Computed values

We ran r2SCAN on cleavage through a sheet of Sb on N sites in the (10-10) plane of aluminum nitride (#186) (wurtzite structure, 1.62 Sb per nm² or 1 per 4 primitive cells of the plane, neutral cell, cut between atomic planes 1.79 Å apart, with Al and N outermost on both sides) and found that its unrelaxed cleavage energy at full separation is 5.055 J/m^2. When Hf-site La next to Hf-site Zr in polar orthorhombic hafnium oxide (#29) (charge 0, spin 1/2, about C1 symmetry, nucleus: La with 8 O at 2.29 to 2.97 Å, part of the defect, 2.32 Å from the atom with the most spin) is calculated with HSE06 (remark: a lower, rearranged state exists; the electron may be partly the host's own; the isotropic part lacks core polarization), the eigenvalue of the ¹³⁹La hyperfine interaction tensor with the smallest absolute value is 68.9 MHz, the middle eigenvalue of the ¹³⁹La hyperfine interaction tensor (ordered by absolute value) is 69.7 MHz and the principal ¹³⁹La hyperfine coupling of largest magnitude is 220 MHz. We ran RPBE//rev-vdW-DF2 on the reaction 59/6 NiAl(s) + Ni(dmap)2(g) → 13/6 Ni5Al3(s) + 2/3 Al2O3(s) + 2 AlN(s) + 4 C(s) + 6 CH4(g) (dmap: 1-dimethylamino-2-propoxide) (remark: this method missed its lab check, putting depositions too far uphill) and found that its electronic energy change of the reaction, ΔE is -12.12 eV, its free energy of reaction, ΔGr, at 200 °C and a partial pressure of 1 bar for each gas is -15.58 eV, its free energy of reaction, ΔGr, at 300 °C and a partial pressure of 1 bar for each gas is -16.19 eV and its free energy of reaction, ΔGr, at 400 °C and a partial pressure of 1 bar for each gas is -16.78 eV. We ran r²SCAN+rVV10 on the reaction C(CH3)3* → H* + CH2C(CH3)2(g) (β-hydride elimination; the group's β H atom goes to the Al atom that bore the alkyl) at two bonded surface atoms (Al-C(CH3)3 and bare As) on otherwise clean AlAs(110) surface (1.36 nm² cell) (remark: the saddle covers only part of the step) and found that its Bader charge of the reacting Al atom at the transition state is 2.09 e and its Bader charge of the reacting H atom at the transition state is -0.57 e. We ran r2SCAN on a Ga atom (neighbours O at 1.85, 1.92, 1.92 and 2.04 Å; H at 1.71 Å; nearest metal Ga at 2.91 Å; 1.71 Å from the defect) at interstitial H (charge -1; as H on metal; nearest metals Ga at 1.7 Å, In at 1.8 Å, Ga at 2.3 Å, In at 2.8 Å and Ga at 3.6 Å) in amorphous In-Ga-O with In:Ga = 1:5 (remark: such values missed their lab check; a learned potential made the glass; usually not the lowest form at this charge) and found that its ⁷¹Ga NMR quadrupolar coupling parameter C_Q is 9.4 MHz and its quadrupolar asymmetry is 0.21. We ran r²SCAN+rVV10 on r²SCAN geometries on cleavage through a sheet of Al on Ir sites in the (111) plane of iridium (#225) (3.91 Al per nm² or 1 per 4 primitive cells of the plane, neutral cell, cut between atomic planes 2.22 Å apart) (remark: not checked against measurements) and found that its relaxed cleavage energy (sum over both faces) is 5.81 J/m^2. When an O atom (bonded to 2 In and 2 Ga at 1.88 to 2.31 Å) in amorphous In-Ga-O with In:Ga = 1:2 (defect-free, quenched sample 3) is calculated with LAK on r²SCAN geometries (remark: such values missed their lab check; a learned potential made the glass), the ¹⁷O C_Q is 2.76 MHz. We ran r²SCAN+rVV10//rev-vdW-DF2 on the RuHCl3 + H → RuCl3 + H2 reaction with all species adsorbed on Al/Ru-terminated RuAl(110) (remark: the same calculation in rev-vdW-DF2 missed its lab check; the path's real top is probably higher; probably too high; only an estimate, as no saddle converged; the slab's lower magnetic state isn't used) and found that its activation energy Ea (reference: reactants adsorbed separately) is 0.89 eV. We ran r²SCAN molecular dynamics on one impact of a neutral 5 eV F atom on unsupported ML h-BN (incident along the normal, aimed at a point 0.1 Å from the highest B atom, on a line that passes 0.10 Å from B at the top and 1.38 Å from N at the top, slab at 0 K, depths below the host's highest atom, negative above it) (remark: one trajectory, not a mean) and found that its depth z of the projectile 76.8 fs into the simulation is -2.29 angstrom. We ran r²SCAN+rVV10 on the P21/c monoclinic phase of Hf0.5Zr0.5O2 with Tb dopants at 18.8% of cation sites and charge-neutralizing O vacancies at 4.69% of sites (stress-free, one quasi-random Hf13Zr13Tb6O61 cell) (remark: not checked against measurements; 4f levels left out) and found that its theoretical E_gap (counting any defect levels) is 4.1 eV. We ran r²SCAN+rVV10 on a ferroelectric Pca2_1 Hf0.5Zr0.5O2(001) film sandwiched between Ta-terminated TaC(111) electrodes under short-circuit conditions (8 cation planes thick, ordered alloy, rock-salt TaC strained to fit the film, abrupt single-domain model, polarization counted from cubic fluorite, polarized from bottom to top, with one O moved from the film's outermost layer into the electrode at the bottom interface, one per 79 Å², neutral cell) (remark: not checked against measurements) and found that its electrons transferred from defect to bottom-electrode atoms (Bader) is -0.11, its net electrons gained by the top electrode's host atoms from the defect (QTAIM) is -0.12, its Bader charge of the shifted O atom is -1.30 e and its depth of the relocated O measured from the electrode's first metal plane into the electrode is 2.05 angstrom. When the reaction NH2(surface) + 1/2 F2(g) → F(surface) + 1/2 N2(g) + H2(g) on GaN(10-10), with one NH2 on each top Ga and one H on each top N, after replacing 6.1 NH2 per nm² by F (0.99 nm² cell) is calculated with rev-vdW-DF2//r²SCAN+rVV10 (remark: not checked against measurements), the mean ΔE_rxn from zero up to this coverage is -2.53 eV. When the reaction PH2C(CH3)3(g) → PHC(CH3)3* + H* (dissociative adsorption) at the two atoms of one dimer (bare As and bare As) on clean β2(2×4) reconstruction of GaAs(001) (the dimer is a top one, 2.55 nm² cell) is calculated with RPBE//r²SCAN+rVV10 (remark: not checked against measurements), the ΔE_rxn from the separated reactants to the product is 0.61 eV. We ran r²SCAN molecular dynamics on one impact of a neutral 25 eV Ar atom on H-terminated Si(100)-(2×1) with 6.8 H per nm² replaced by Cl (incident along the normal, on a line that passes 1.95 Å from Cl 1.9 Å above the top and 1.23 Å from Si 2.5 Å below the top, slab at 0 K, depths below the host's highest atom, negative above it) (remark: one trajectory, not a mean) and found that its change in potential energy ΔU at t = 39.2 fs is 2.01 eV, its change in potential energy ΔU at t = 45.9 fs is 1.70 eV, its change in potential energy ΔU at t = 66.5 fs is 14.05 eV, its change in potential energy ΔU at t = 118.3 fs is 17.06 eV, its change in potential energy ΔU at t = 328.3 fs is 15.05 eV and its change in potential energy ΔU at t = 487.3 fs is 11.47 eV. When an O atom (bonded to 2 In and 2 Zn; 2.41 Å from the defect) at an O vacancy with one H 2.8 Å away (charge -1; as H on metal; the missing O was bonded to 3 In; the metals nearest to the vacant site are In at 1.6 Å, In at 1.8 Å, In at 2.3 Å, In at 3.2 Å and Ga at 3.6 Å) in amorphous indium gallium zinc oxide with an atomic ratio of In:Ga:Zn = 3:1:1 is calculated with r2SCAN (remark: such values missed their lab check; a learned potential made the glass; it may ionize in a larger cell; metals trap two of the electrons, and in HSE06 such forms are almost never as stable as charge +1; the sign means little, as η is near 1), the ¹⁷O C_Q is 2.44 MHz and the quadrupolar asymmetry is 0.90. We ran r2SCAN on O-site N next to a vacancy on the La sublattice in hexagonal lanthanum oxide (#164) (charge +4, at a 4-fold site of O, C1 symmetry, local vibrational mode: the highest of 6) and found that its fraction of the mode's kinetic energy localized on the defect's N atom is 0.71, its KE(O)/KE(mode) for O at 1.24 Å from defect N (higher ratio of 2 such atoms) is 0.15, its KE(O)/KE(mode) for O at 1.24 Å from defect N (lower ratio of 2 such atoms) is 0.14 and its angle between the c axis and the displacement of the defect N atom is 86 °. We ran rev-vdW-DF2//r²SCAN+rVV10 on the ligand transfer F* + AlCl(CH3)2 → Cl* + AlF(CH3)2, which hands Cl to a top Zr atom (originally bonded to 5 F and 3 O; already with 1 Cl in place of as many F) on fluorinated monoclinic ZrO2(-111), with 18.0 F per nm² (1.33 nm² cell) (remark: not checked against measurements; the starting surface has a lower form; the surface is metastable, as it has a lower form) and found that its adsorption energy of the reactant in the initial state, negative when bound is -1.22 eV and its reaction energy before product desorption, relative to the separated reactants is -0.68 eV. When the band of the Si-O stretch of OH bonded to Si (mixed with the motion of the slab's own bonds; the highest in wavenumber of 3 such; one mode per cell) at the reacting site after the step O-H* + HfCl4 → O-HfCl3* + HCl on α-quartz SiO2(10-10) with a vicinal OH density of 7.6 per nm² (1.3 nm² cell) is calculated with r²SCAN+rVV10 (remark: such values missed their lab check in r2SCAN+rVV10; the product may have lower forms), the harmonic frequency ω is 984 1/cm and the harmonic frequency with H replaced by D is 991 1/cm. We ran PBEsol on Rh(111)-supported Sb3 cluster (lowest flat-lying form) and found that its smallest Sb-Sb separation within the cluster is 3.39 angstrom, its shortest distance to a surface Rh atom is 2.54 angstrom, its net Bader charge of the cluster is 1.27 e, its μ_spin(cluster), Hirshfeld is 0.0 Bohr magnetons and its binding energy of the cluster to the surface, relative to the free cluster in the same frozen geometry (positive if bound) is 12.40 eV. When the reaction NH2(g) + H* → NH3(g) (abstraction by a radical) at a surface N atom on H-covered InN(000-1) (H on three top atoms in four, 1.30 nm² cell) is calculated with r²SCAN+rVV10, the R(N-H) in the transition-state geometry, new bond is 1.27 angstrom, the transition-state interatomic distance of the N–H bond broken in the reaction is 1.24 angstrom and the νi(TS), lower bound is 1470 1/cm. We ran TASK on an O vacancy with 2 neighboring O replaced by 2 N, near the a-SiO2/a-InGaZnO4 interface (2.2 Å into the amorphous InGaZnO4 from interface 1) (remark: one site in one model; the glass itself may hold the carrier; the same calculation in HSE06 missed its lab check) and found that its trap energy ET − EV for the +2/+1 transition, with respect to the a-InGaZnO4 valence band is 0.33 eV and its trap energy ET − EV for the +1/0 transition, with respect to the a-InGaZnO4 valence band is 0.86 eV. We ran r²SCAN with HSE06 band edges on Ta-site Sc in orthorhombic tantalum(V) nitride (on the 4c site with 6 N neighbours at a mean 2.08 Å) (remark: less sure for a partly filled d or f shell) and found that its (+3/+2) triple donor level above the valence band is 0.72 eV, its (+3/+2) triple donor level below the conduction band is 1.55 eV, its (+2/−2) transition level above the valence band is 0.84 eV and its (+2/−2) transition level below the conduction band is 1.43 eV. When O_i migration in titanium carbide (#225) (at rest O takes a site of C and pushes that atom out) is calculated with PBEsol on rescaled r²SCAN geometries (remark: not checked against measurements; a lower path may have been missed), the activation barrier for 3D migration neglecting zero-point vibrational energy is 4.34 eV and the 3D diffusion barrier with r2SCAN zero-point correction is 4.31 eV. When hydrogen interstitial (H_i) in a-In-W-Zn-O with In:W:Zn = 3:1:2 (155-atom sample no. 4) is calculated with HSE06 (remark: a learned potential made the glass; the activation energy is too high, to judge by measurements on In-Ga-Zn oxides), the effective long-range hopping barrier with the deepest site as energy zero, charge +1 is 1.57 eV.